Calculated properties

formula & case & functional & remark & migration energy of the substitutional platinum–copper vacancy complex along [-101] [eV] & migration energy of the substitutional platinum–copper vacancy complex along [1-21] [eV] \\
\hline
Pt diffusion along the coincidence-site-lattice interface between Cu(111) and N-terminated WC-structured TaN(0001) & matched at 4:3 surface cells, rotated by 30°, TaN strained by -0.6% and -0.6% & PBEsol & the same calculation in r2SCAN missed its lab check; an idealized interface & 1.62 & 1.62 \\
Pt diffusion along the coincidence interface of Cu(111) with bcc Ta(110) & matched at 14:10 surface cells, rotated by 10.2°, Ta strained by 3.1% and -2.7% & PBEsol & the same calculation in r2SCAN missed its lab check; an idealized interface; may depend on the cell's width & 1.27 & 1.27 \\